Computed values

Ag7Cu(P2O7)4 (space group C2)
functional: r2SCAN
formation energy: -1.6 eV/atom

PtAsP (space group P2_13, #198)
functional: r2SCAN
density: 9.90 g/cm³
energy above competing phases: 17 meV/atom
cohesive energy: 4.65 eV/atom

BaPdF4 (space group I4/mcm, #140)
functional: HSE06
computed band gap: 3.8 eV

RhZn8Si7Sb16 (space group I-4)
functional: HSEsol
largest atomic moment: 0.35 μB
magnetisation: 0.01 T

MgTi4Co5 (space group P4/mmm), (001) surface
functional: r2SCAN
surface energy: 1.5 J/m2

LiUF5 (space group I4_1/a, #88)
functional: HSE06
computed band gap: 3.3 eV

(210) MnGa2 surface (space group P-1, #2)
functional: r2SCAN
surface energy: 0.9 J/m2

(110) FeNiAs4 surface (space group P2/m, #10)
functional: r2SCAN
surface energy: 0.9 J/m2